DFT results

Within r²SCAN with a full core hole, an O atom (neighbours Zn at 1.87 Å (which has 4 O), Zn at 1.88 Å (4 O), Zn at 1.93 Å (4 O); 2.94 Å from the defect) at an O vacancy (charge 0; the missing O was bonded to 2 In and 1 Zn; nearest metals In at 2.0 Å, In at 2.1 Å, Zn at 2.6 Å, Zn at 2.8 Å and Zn at 3.4 Å) in amorphous InZnO_x (In/Zn = 1/3) (remark: such values missed their lab check; a learned potential made the glass; it may ionize in a larger cell) is found to have a chemical shift of the O K absorption edge onset vs. the same atom with the defect absent of -0.17 eV and a shift in the center of gravity of the O K-edge absorption relative to the same atom without the defect of 0.01 eV.
Within LAK with a full core hole on r²SCAN geometries, an O atom (neighbours Ga at 1.87 Å (which has 4 O), In at 2.07 Å (5 O), In at 2.24 Å (6 O); 1.81 Å from the defect) at an O vacancy (charge +2; the missing O was bonded to 2 In and 1 Ga; nearest metals Ga at 2.1 Å, In at 2.3 Å, In at 3.2 Å, In at 3.2 Å and Zn at 4.0 Å) in low-density amorphous structure of InGaZnO4 at 4.75 grams per cubic centimetre (remark: such values missed their lab check; a learned potential made the glass; includes a lasting rearrangement of the glass) is found to have a chemical shift of the O K absorption edge onset vs. the same atom with the defect absent of 0.37 eV and a shift in the center of gravity of the O K-edge absorption relative to the same atom without the defect of 0.04 eV.
Within r²SCAN with a full core hole, an O atom (neighbours Zn at 1.97 Å (which has 4 O), In at 2.11 Å (4 O), In at 2.17 Å (6 O); 2.33 Å from the defect) at an O vacancy (charge +2; the missing O was bonded to 3 In and 1 Zn; nearest metals In at 2.1 Å, In at 2.2 Å, Zn at 2.3 Å, In at 2.7 Å and Zn at 3.2 Å) in amorphous InZnO_x (In/Zn = 2/1) (remark: such values missed their lab check; a learned potential made the glass; includes a lasting rearrangement of the glass) is found to have a chemical shift of the O K absorption edge onset vs. the same atom with the defect absent of -0.28 eV and a shift in the center of gravity of the O K-edge absorption relative to the same atom without the defect of -0.75 eV.
An O atom (neighbours Ga at 1.81 Å (which has 4 O), Ga at 1.83 Å (4 O), Zn at 2.08 Å (5 O); 2.68 Å from the defect) at an O vacancy (charge 0; the missing O was bonded to 3 Ga; nearest metals Ga at 1.6 Å, Ga at 1.7 Å, Ga at 2.3 Å, Ga at 3.2 Å and Ga at 3.3 Å) in amorphous GaZnO_x (Ga/Zn = 5/1) was studied in r²SCAN with a full core hole (remark: such values missed their lab check; a learned potential made the glass; includes a lasting rearrangement of the glass), where its chemical shift of the O K absorption edge onset vs. the same atom with the defect absent equals -0.73 eV and its shift in the center of gravity of the O K-edge absorption relative to the same atom without the defect equals 0.33 eV.
Within r²SCAN with half a core hole, an O atom (neighbours Ga at 1.87 Å (which has 4 O), Zn at 2.03 Å (4 O), In at 2.06 Å (3 O), Zn at 2.17 Å (4 O); 3.27 Å from the defect) at an O vacancy (charge +2; the missing O was bonded to 2 In and 2 Zn; nearest metals In at 2.4 Å, In at 2.4 Å, Zn at 2.6 Å, Zn at 3.4 Å and Zn at 3.5 Å) in amorphous indium gallium zinc oxide with an atomic ratio of In:Ga:Zn = 2:1:3 (remark: such values missed their lab check; a learned potential made the glass) is found to have a chemical shift of the O K absorption edge onset vs. the same atom with the defect absent of -1.06 eV and a shift in the center of gravity of the O K-edge absorption relative to the same atom without the defect of 0.05 eV.